cristobalite-type BAsO4 by an optimally tuned hybrid (PBE-based) => tuned short-range Hartree–Fock exchange fraction 33.0 %, spread of the WF selected for tuning 1.60 Å²
BiCdO2I in P21/m by an optimally tuned hybrid (PBE-based) => tuned short-range Hartree–Fock exchange fraction 38.8 %, spread of the WF selected for tuning 2.44 Å²
rhombohedral barium strontium mercury oxide (BaSrHg2O4) in #166 by an optimally tuned hybrid (PBE-based) => tuned short-range Hartree–Fock exchange fraction 24.1 %, spread of the WF selected for tuning 1.63 Å²
PbFCl-type BaIF by an optimally tuned hybrid (PBE-based) => tuned short-range Hartree–Fock exchange fraction 46.9 %, spread of the WF selected for tuning 3.25 Å²
cubic thallium palladium chloride (Tl2PdCl6) in #225 by an optimally tuned hybrid (PBE-based) => tuned short-range Hartree–Fock exchange fraction 32.2 %, spread of the WF selected for tuning 1.55 Å²
monoclinic La2OS2 in #14 by an optimally tuned hybrid (PBE-based) => tuned short-range Hartree–Fock exchange fraction 29.8 %, spread of the WF selected for tuning 2.50 Å²
matlockite-type PbBrF by an optimally tuned hybrid (PBE-based) => tuned short-range Hartree–Fock exchange fraction 35.5 %, spread of the WF selected for tuning 2.72 Å²
orthorhombic TlBaPO4 in #62 by an optimally tuned hybrid (PBE-based) => tuned short-range Hartree–Fock exchange fraction 32.2 %, spread of the WF selected for tuning 1.30 Å²
tetragonal cadmium zinc sulfide (Cd3ZnS4) in #115 by an optimally tuned hybrid (PBE-based) => tuned short-range Hartree–Fock exchange fraction 30.8 %, spread of the WF selected for tuning 2.72 Å²
cubic cesium thorium bromide (Cs2ThBr6) in #225 by an optimally tuned hybrid (PBE-based) => tuned short-range Hartree–Fock exchange fraction 47.3 %, spread of the WF selected for tuning 2.11 Å²
triclinic BaS2O7 in #1 by an optimally tuned hybrid (PBE-based) => tuned short-range Hartree–Fock exchange fraction 42.7 %, spread of the WF selected for tuning 2.73 Å²
monoclinic Rb3KAs2O5 in #8 by an optimally tuned hybrid (PBE-based) => tuned short-range Hartree–Fock exchange fraction 26.4 %, spread of the WF selected for tuning 1.71 Å²
hexagonal potassium zinc phosphide (KZnP) in #194 by an optimally tuned hybrid (PBE-based) => tuned short-range Hartree–Fock exchange fraction 23.7 %, spread of the WF selected for tuning 3.56 Å²
cubic cesium sodium titanium sulfide (CsNa3TiS4) in #215 by an optimally tuned hybrid (PBE-based) => tuned short-range Hartree–Fock exchange fraction 35.1 %, spread of the WF selected for tuning 6.71 Å²
monoclinic lanthanum copper sulfide (LaCuS2) in #14 by an optimally tuned hybrid (PBE-based) => tuned short-range Hartree–Fock exchange fraction 27.7 %, spread of the WF selected for tuning 2.53 Å²
rhombohedral K2Sr2NF3 in #166 by an optimally tuned hybrid (PBE-based) => tuned short-range Hartree–Fock exchange fraction 16.4 %, spread of the WF selected for tuning 2.39 Å²
rhombohedral lithium lanthanum tantalum oxide (LiLa2TaO6) in #148 by an optimally tuned hybrid (PBE-based) => tuned short-range Hartree–Fock exchange fraction 24.0 %, spread of the WF selected for tuning 1.47 Å²
orthorhombic potassium lead oxide (K2PbO3) in #36 by an optimally tuned hybrid (PBE-based) => tuned short-range Hartree–Fock exchange fraction 21.9 %, spread of the WF selected for tuning 1.11 Å²
trigonal CaZrTeO6 in #149 by an optimally tuned hybrid (PBE-based) => tuned short-range Hartree–Fock exchange fraction 26.2 %, spread of the WF selected for tuning 1.50 Å²
vacancy-ordered double perovskite Cs2PdBr6 by an optimally tuned hybrid (PBE-based) => tuned short-range Hartree–Fock exchange fraction 36.1 %, spread of the WF selected for tuning 3.37 Å²
tetragonal cesium copper tungsten selenide (CsCuWSe4) in #82 by an optimally tuned hybrid (PBE-based) => tuned short-range Hartree–Fock exchange fraction 23.6 %, spread of the WF selected for tuning 3.01 Å²
tetragonal thallium lead fluoride (Tl3PbF5) in #129 by an optimally tuned hybrid (PBE-based) => tuned short-range Hartree–Fock exchange fraction 54.6 %, spread of the WF selected for tuning 2.16 Å²
orthorhombic potassium sodium bismuth fluoride (KNa2BiF6) in #31 by an optimally tuned hybrid (PBE-based) => tuned short-range Hartree–Fock exchange fraction 42.9 %, spread of the WF selected for tuning 5.46 Å²
triclinic lutetium tin oxide (Lu4Sn3O12) in #2 by an optimally tuned hybrid (PBE-based) => tuned short-range Hartree–Fock exchange fraction 25.1 %, spread of the WF selected for tuning 0.97 Å²